DFT results

## the intermediate in the aqueous cleavage of the Si-N bond of Si(CH2SiH3)(OH)2-NHSiH3 (a cluster model of SiCN) by HF with H3PO4, 3 further explicit waters, etchant at 1 mol/L, its parts already together, associative path; at this point: adduct
B3LYP-D4/C-PCM results
Si–N distance to the leaving group: 2.043 Å
Si-F bond length (entering group): 1.712 Å
bond angle between the newly attached and departing groups: 174 °